Calculated properties

Crystal & Space group & System & Functional & Remark & Result \\
\hline
Sc6AlN7 & Immm & -0.8% biaxial strain in the (001) plane & HSE06 & - & lattice constant a 3.102 Å; lattice constant b 4.424 Å; lattice constant c 21.97 Å; density 4.349 g/cm³; mean distance to the nearest neighbour 2.182 Å; shortest distance from N to its first shell of neighbours 2.117 Å \\
HfTaTi2N2 & Pm & - & PBEsol+DMFT & - & largest lasting moment of a d shell in the paramagnet 0.079 μB; largest instantaneous moment of a d shell 1.523 μB; mass enhancement of the quasiparticles 1.097 \\
ScAlB4 & Pmmm & - & PBEsol & - & bulk modulus 202 GPa \\
NiAlGa & Amm2 & - & PBEsol & - & bulk modulus 122 GPa \\
TaNb2Al & P4/mmm & - & optB88-vdW & doubtful & mean Fermi velocity 3.153 10⁵ m/s \\
Zr4LiCu & Cmmm & - & HSE06 & - & calculated band gap 0.0 eV \\
Cd4ZnTe5 & R3m & - & MACE-MPA-0+D3(BJ) (machine-learned potential) & - & shear modulus (Hill average) 11.63 GPa; Young's modulus (Hill average) 31.89 GPa; elastic constant C11 60.90 GPa; elastic constant C12 32.29 GPa; elastic constant C13 28.51 GPa; elastic constant C33 69.64 GPa \\
Mg3GeS4 & I-42m & on the lattice of Mg3GeSe4 & DD-r²SCANH & - & calculated smallest direct gap 3.582 eV \\
SnSi5 & I-4m2 & - & PET-OMAD-S (machine-learned potential) & without LO-TO splitting & top optical phonon 472 cm⁻¹ \\
Cd3Mg2SeTe4 & I-4m2 & at 2 GPa & PBEsol & doubtful & mean electronic relative permittivity 7.282; long-wavelength refractive index (mean over directions) 2.699 \\
MgIn2Se4 & I-42m & +1.6% biaxial strain in the (110) plane & HISS & - & calculated smallest direct gap 2.332 eV; energy relative to the unstrained cell 3.218 meV/atom; mean in-plane stress, positive in tension 1.111 GPa \\
SiS2 & P42/nmc & - & DD-RSH-CAM & - & calculated band gap 3.1 eV \\
Ba2Bi3 & Immm & - & WC & - & density of states within about 0.2 eV of the Fermi level 0.449 states/eV per atom \\
Pd5AgTe & P4/mmm & - & HSE06 & without LO-TO splitting & top optical phonon 211 cm⁻¹ \\
D022 VPt3 & I4/mmm & +1.5% uniaxial strain along [110] & r2SCAN & without LO-TO splitting & top optical phonon 191 cm⁻¹ \\
Cs2GeCl2I2 & I4/mmm & - & r2SCAN & - & mean electron mass 0.29 electron masses \\